Calculated properties

RPBE on r²SCAN geometries gives a Ca substitutional on Ta in hexagonal tantalum diboride (P6/mmm) (remark: not checked against measurements) a dissolution energy of Ca with elemental bulk Ca and Ta as reference states of 0.49 eV.
PBEsol on r²SCAN geometries gives an extra Pd atom in amorphous Si3N4 (charge +2, Fermi level at mid-gap, mean over cells' lowest sites) (remark: not checked against measurements; a learned potential made the glass; the guest binds to a flaw of the glass in some cells; the glass settled further in some cells) a solution energy relative to bulk Pd of 3.04 eV and an insertion energy relative to an isolated Pd atom of -1.40 eV.
PBEsol on r²SCAN geometries predicts that an Os substitutional on Au in cubic purple plague (Fm-3m) (remark: not checked against measurements) has a dissolution energy of Os with elemental bulk Os and Au as reference states of 0.77 eV.
r2SCAN gives Bi on N's site in TiN (Fm-3m) (remark: not checked against measurements) a heat of solution of bismuth (references: bulk Bi, N2) of 13.32 eV.